Computed values

MgSO4 (Cmcm), C on O's site, site 8f at 0 0.25 0.06 by r2SCAN with HSE06 band edges => number of unpaired electrons in the +2 charge state 0.00, number of unpaired electrons in the +1 charge state 1, number of unpaired electrons in the 0 charge state 0.00, number of unpaired electrons in the -1 charge state 1, number of unpaired electrons in the -2 charge state 0.00
tetraboron carbide (No. 8), v(B), position 2a, x/a = 0.69, y/b = 0, z/c = 0.81 by r2SCAN with HSE06 band edges (remark: further charges may be stable) => number of unpaired electrons in the +1 charge state 0.00, number of unpaired electrons in the 0 charge state 1, number of unpaired electrons in the -1 charge state 0.00
Sr6TiO8 (Fm-3m), Co on Ti's site by r2SCAN with HSE06 band edges (remark: further charges may be stable) => number of unpaired electrons in the +2 charge state 3, number of unpaired electrons in the +1 charge state 2, number of unpaired electrons in the 0 charge state 1, number of unpaired electrons in the -1 charge state 4, number of unpaired electrons in the -2 charge state 3, number of unpaired electrons in the -3 charge state 2
NaRhZrO4 (No. 74), v(Na) by r2SCAN with HSE06 band edges (remark: further charges may be stable) => number of unpaired electrons in the 0 charge state 1, number of unpaired electrons in the -1 charge state 0.00
cadmium pyroborate (No. 2), Be(B), atomic position 2i: 0.32, 0.87, 0.18 by r2SCAN with HSE06 band edges => number of unpaired electrons in the +1 charge state 0.00, number of unpaired electrons in the 0 charge state 1, number of unpaired electrons in the -1 charge state 0.00
C4H7ClN2Na2O4S (No. 74), v(C), Wyckoff position 8h (0, 0.18, 0.28) by r2SCAN+rVV10 with HSE06 band edges => number of unpaired electrons in the +1 charge state 1, number of unpaired electrons in the 0 charge state 0.00, number of unpaired electrons in the -1 charge state 1, number of unpaired electrons in the -2 charge state 0.00
CdPtGeO5 (No. 15), H(i) by r2SCAN with HSE06 band edges => number of unpaired electrons in the +1 charge state 0.00, number of unpaired electrons in the 0 charge state 1, number of unpaired electrons in the -1 charge state 0.00
cubic indium monoarsenide (No. 216), P(In) by r2SCAN+rVV10 with HSE06 band edges (remark: further charges may be stable) => number of unpaired electrons in the +2 charge state 0.00, number of unpaired electrons in the +1 charge state 1
clinoenstatite (magnesium metasilicate), Mg(Si), 4e site (0.05, 0.16, 0.82) by r2SCAN with HSE06 band edges => number of unpaired electrons in the +2 charge state 2, number of unpaired electrons in the +1 charge state 1, number of unpaired electrons in the 0 charge state 0.00, number of unpaired electrons in the -1 charge state 1, number of unpaired electrons in the -2 charge state 0.00
Mg2Ga2SeS4 (No. 164), Si(Ga) by r2SCAN+rVV10 with HSE06 band edges (remark: further charges may be stable) => number of unpaired electrons in the +1 charge state 0.00, number of unpaired electrons in the 0 charge state 1
Tm6UO12 (No. 148), O(i) by r2SCAN with HSE06 band edges => number of unpaired electrons in the +1 charge state 1, number of unpaired electrons in the 0 charge state 0.00, number of unpaired electrons in the -2 charge state 0.00
wurtzite cadmium monosulfide, S(Cd) by r2SCAN+rVV10 with HSE06 band edges => number of unpaired electrons in the +2 charge state 0.00, number of unpaired electrons in the +1 charge state 1, number of unpaired electrons in the 0 charge state 0.00, number of unpaired electrons in the -1 charge state 1, number of unpaired electrons in the -2 charge state 0.00